Computed values

otherwise clean Si(001)-2×1, with its top layer of Ge, reaction SiHCl* → SiH* + Cl* (decomposition of an adsorbed fragment; the group's Cl moves to a surface Ge atom that is three or more bonds from its site) bridging neighbouring atoms of two dimers in one row (Ge and Ge), 2.36 nm² cell / transition-state theory on rev-vdW-DF2//r²SCAN+rVV10 (remark: r2SCAN+rVV10 missed its lab check on barriers; the reference surface relaxed to a lower form) / log10 of the rate coefficient for crossing the barrier, in s⁻¹, at 400 °C: 6.6 / log10 of the rate coefficient for crossing the barrier, in s⁻¹, at 600 °C: 8.0 / log10 of the rate coefficient for crossing the barrier, in s⁻¹, at 800 °C: 8.9 / log10 of the rate coefficient for crossing the barrier, in s⁻¹, at 1000 °C: 9.6
solid Fe(C10H14O2)(CO)3 (C10H14O2 has SMILES CCCC(=O)OC1=CC=CCC1), P21/c phase, molecular solid, 4 formula units in each primitive cell / r²SCAN-D4//rev-vdW-DF2 (remark: the same calculation in rev-vdW-DF2 missed its lab check on differences between like compounds; melting and decomposition are ignored; this method overstates metal-organics' vapor pressures, on average over tenfold) / log10 vapour pressure (Pa) at 25 °C: 0.2 / log10 vapour pressure (Pa) at 50 °C: 1.5 / log10 vapour pressure (Pa) at 100 °C: 3.6 / log10 vapour pressure (Pa) at 150 °C: 5.1 / T_subl at p_sat = 1 Torr: 337 K
the reaction SiHCl3* → SiHCl2* + Cl* on Si-terminated IrSi(011) (axes b < a < c) precovered with 2.5 CH2CHCH2 per nm², 1.57 nm² cell / optB88-vdW//rev-vdW-DF2 (remark: the same calculation in rev-vdW-DF2 missed its lab check on clean surfaces' barriers; the barrier may be too high, as the path starts above the reactants' lowest state; the layer rearranges into a higher form than its reference, and a lower one may exist; the clean surface's value is doubtful; the saddle is mainly another motion than the bond's breaking; further bonds break past the saddle) / difference in gas-referenced transition-state energy between the covered and clean surfaces (covered − clean): 0.52 eV
Si40O70 model of amorphous SiOₓ with x = 1.75, one N2 molecule / transition-state theory on rev-vdW-DF2 on r²SCAN+rVV10 geometries (remark: not checked against measurements; the glass is a bond-switching model; uncertain by an order of magnitude or more; a real film may be far more permeable) / log10 of the permeability coefficient in mol/(m·s·Pa) at infinite dilution and 25 °C, median over 5 simulation cells: -34.1 / log10 of the permeability coefficient in mol/(m·s·Pa) at infinite dilution and 200 °C, median over 5 simulation cells: -27.1 / log10 of the permeability coefficient in mol/(m·s·Pa) at infinite dilution and 400 °C, median over 5 simulation cells: -23.5 / log10 of the permeability coefficient in mol/(m·s·Pa) at infinite dilution and 900 °C, median over 5 simulation cells: -19.7
TiGe2 (titanium digermanide) (Fddd, no. 70), (001) face, C54 structure, axes b < a < c, 17.5 Å slab, relaxed in the 1×1 cell, cut between atomic planes 2.19 Å apart, with Ti and Ge outermost on both sides / DFT (r2SCAN) (remark: the slab may have begun to change phase, so it may depend on the thickness) / work function φ: 4.17 eV
reaction cyclo[C(CH3)N(CH3)SiHN(CH3)]* → SiHN(C(CH3)(NCH3))(CH3)* on Ni/Si-terminated NiSi(010) (axes b < a < c) / rev-vdW-DF2 (remark: this method missed its lab check) / reaction barrier measured from the adsorbed reactant: 0.11 eV
transition state for conversion of ZrCl2I2 and HI into ZrClI3 and HCl by homogeneous vapor-phase protonolysis, singlet PES / ωB97X-D3(BJ) / imaginary frequency magnitude: 475 cm⁻¹ / sum of Hirshfeld charges on the atoms of the first reactant: -0.05 e
single adatom of W on Mo(110) with one quarter of its top-layer sites taken by Ge / transition-state theory on PBEsol with r²SCAN+rVV10's prefactor (remark: not checked against measurements; the added element's arrangement is assumed) / jump rate per path along the easiest diffusion direction at 25 °C: 2.7e-06 s⁻¹ / jump rate per path along the easiest diffusion direction at 100 °C: 0.011 s⁻¹ / jump rate per path along the easiest diffusion direction at 250 °C: 130 s⁻¹ / jump rate per path along the easiest diffusion direction at 400 °C: 24000 s⁻¹
α-cristobalite SiO2(101) with 4.9 single silanols per nm², surface O atom (bonded to H and Si, and to Sr of the adsorbate; 0.1 Å above the adsorbate-free surface's top heavy atom; one of 2 alike) beside intact adsorbed SrCp2, coverage 0.61 per nm² / PBEsol ΔSCF on r²SCAN+rVV10 geometries (remark: its lab check passed, but had no case like this) / binding energy E_b of the oxygen 1s level with respect to the vacuum level of the surface without adsorbates (calibrated to one measured line): 538.59 eV / E_B(O 1s) − E_B(substrate O 1s): 0.65 eV
Nb-doped α-Ga2O3 (space group R-3c), 1.56% Nb on the Ga sublattice, 6.5×10²⁰ cm⁻³, periodically repeated neutral dopants, lattice constants fixed at the undoped r2SCAN values, no SOC / TASK on r²SCAN geometries (remark: not checked against measurements) / second-lowest minority-spin Nb d conduction-band level, mean energy above the VBM: 7.32 eV / second-lowest minority-spin Nb d conduction-band level, bottom above the VBM: 7.20 eV / E_max of the second-lowest minority-spin Nb d level in the CB, referenced to the valence band maximum: 7.39 eV / niobium (Nb) d level filling, second-lowest minority-spin level in the conduction band: 0.0 % / Nb share of the second-lowest minority-spin Nb d level in the conduction band: 57 %
In-Ga-Zn oxide (amorphous, 2:1:3 metal atomic ratio), O atom (bonded to 1 Ga and 2 Zn at 1.82 to 1.93 Å), pristine structure from quench run 5 / r²SCAN with semicore states (remark: such values missed their lab check; a learned potential made the glass) / nuclear quadrupole coupling constant C_Q of ¹⁷O: 4.82 MHz
hexagonal gallium(III) nitride, S–Mn defect pair (S_{N}–Mn_{Ga}), charge 0, spin 5/2, about Cs symmetry, nucleus: Ga with 3 N at 1.91 to 1.92 Å and 1 S at 2.23 Å, 3.72 Å from the atom with the most spin, mean of 2 alike / r²SCAN on HSE06 geometries (remark: the isotropic part lacks core polarization; in a test radical the isotropic part was over 25% off the all-electron value) / isotropic hyperfine parameter a(⁶⁹Ga): 4.58 MHz / ⁶⁹Ga anisotropic hyperfine parameter b (A∥ = a + 2b): 0.51 MHz
an O vacancy near the interface of amorphous ZrO2 on amorphous SiO2, 3.0 Å into the amorphous ZrO2 from interface 2, at a site bonded to 4 Zr / hybrid DFT (HSE06) (remark: one site in one model; a lower structure may be missing; this method missed its lab check) / spacing of the (q/q−1) and (q+1/q) charge transition levels, U_eff = ε(q/q−1) − ε(q+1/q), at q = +1: -0.86 eV
elementary step cyclo[CH(SiI)CHCHCHCH]* → cyclo[CH(Si)CHCHCHCH]* + I* on the Co/Si-terminated CoSi2(110) surface / harmonic transition-state theory on rev-vdW-DF2 (remark: this method missed its lab check on barriers) / 200 °C forward rate constant, log10(k/s⁻¹): 12.6 / 300 °C forward rate constant, log10(k/s⁻¹): 12.9 / 400 °C forward rate constant, log10(k/s⁻¹): 13.1 / 300 °C reverse rate constant per site at unit coverages, log10(k/s⁻¹): 8.5
amorphous ternary oxide containing indium and gallium in a mole ratio of 1 to 5, O atom (bonded to 1 In and 2 Ga; 3.67 Å from the defect) at an O vacancy holding two H (charge +2; as one H on metal and a hydroxyl; the missing O was bonded to 3 Ga; nearest metals Ga at 1.9 Å, Ga at 2.2 Å, Ga at 2.3 Å, In at 3.5 Å and Ga at 3.7 Å) / DFT (r2SCAN) (remark: not checked against measurements; a learned potential made the glass; without the cell's charged background, about 0.2 eV higher per unit of positive charge; with the core hole its sign may differ) / O 1s XPS binding energy shift (initial-state approximation) referenced to the mean of all O sites in the defect-free film: -0.02 eV / ΔE_B(O 1s, initial state) with respect to the same site in the defect-free cell: 0.03 eV
zincite (zinc(II) oxide), N–Ga defect pair (N_{O}–Ga_{Zn}), minimum-energy configuration at every charge state / DD-r²SCAN (remark: not checked against measurements) / minimum principal component of the elastic dipole tensor, charge state +1, Fermi level at the valence band maximum (positive for expansion): -0.5 eV / elastic dipole P_mid (intermediate eigenvalue, positive for outward expansion of the crystal), charge +1, E_F = VBM: 3.9 eV / largest principal value of the elastic dipole tensor in charge state +1 with the Fermi level at the VBM (positive for lattice expansion): 3.9 eV
H-terminated Si(100)-(2×1) (one H per dimer atom), C atom (in C5H5; bonded to H and 2 C, and to Si of the surface) of the adsorbed product of the step Si-H* + CoCp2 → Si-C5H5* + CoH(C5H5), coverage 0.85 × 10¹⁴ cm⁻² / HSE06 ΔSCF on r²SCAN+rVV10 geometries (remark: the product may have lower forms) / binding energy E_b of the carbon 1s level with respect to the vacuum level of the surface without adsorbates (calibrated to one measured line): 289.08 eV
gaseous GeHF, name: fluorogermylene / G0W0@ωB97X-D3(BJ)//ωB97X-D3(BJ) (remark: not checked against measurements) / binding energy of occupied level 6, counted from the highest, with levels of like energy grouped: 35.7 eV
aqueous Si-N acid hydrolysis of Si(NH2)3-NH2 (SiN cluster model) with H3O⁺, 6 additional explicit water molecules, 1 M etchant, associative mechanism / ωB97M-V/SMD//B3LYP-D4 (remark: this method missed its lab check; ωB97M-V's Si-N barriers are far below those from measured etch rates) / ΔG‡ at 25 °C (maximum rise in G from the reactants or any prior on- or off-path minimum): 38.8 kJ/mol / log10 k (Eyring, per bond, k in s⁻¹, 25 °C, 1 M etchant): 6.0
β-Si3N4(0001) covered with OH (6.0 nm⁻²) and NH (6.0 nm⁻²), those unreacted O-H bonds that were held in place (5 per cell) around the step O-H* + Hf(NMe2)4 → O-Hf(NMe2)3* + HNMe2, 1.5 nm² per periodic cell / finite-field PBEsol (remark: not checked against measurements; the product may have lower forms; each bond is taken as a local mode) / total IR intensity of their stretching modes after the reaction step (electric field normal to the surface): 78 km/mol
SiH2Cl2(ads) → SiH2Cl(ads) + Cl(ads) on TaSi2(10-12) (Si termination, I precoverage 6.5 nm⁻²), slab cell with a surface area of 1.53 nm² / harmonic transition-state theory on r²SCAN+rVV10//rev-vdW-DF2 (remark: the same calculation in rev-vdW-DF2 missed its lab check on clean surfaces' barriers; the layer rearranges into a higher form than its reference, and a lower one may exist; the search may have missed a lower arrangement of the layer) / log10 of the reactive sticking coefficient at 300 °C, neglecting site blocking by the layer: -20.8
gas-phase oxidative addition RhCp + H2S → RhHCp(SH) / CCSD(T)//ωB97X-D3(BJ) (remark: the same calculation in ωB97M-V missed its lab check on activation energies; part of the path wasn't followed, so the barrier may be higher; its basis overbinds saddles with such heavy atoms, so the barrier is probably too low) / ΔH‡ (298 K, triplet path, relative to separated reactants): -103.1 kJ/mol
the reaction CO* → C* + O* on Al/Co-terminated CoAl(110) precovered with 6.6 AlCl per nm², 0.91 nm² cell / optB88-vdW//rev-vdW-DF2 (remark: not checked against measurements) / energy change of the surface reaction, each species adsorbed on its own: 0.50 eV
ordered In0.25Al0.75P (P-43m, no. 215), Fe at an interstitial site, ordered alloy / DD-RSH-CAM (remark: a lower state may be missing; less sure for a partly filled d or f shell; this method missed its lab check) / (2+/+) thermodynamic transition level above the valence band edge: 1.62 eV / (2+/+) thermodynamic transition level below the conduction band edge: 0.93 eV / (+/0) thermodynamic transition level above the valence band edge: 2.46 eV / (+/0) thermodynamic transition level below the conduction band edge: 0.09 eV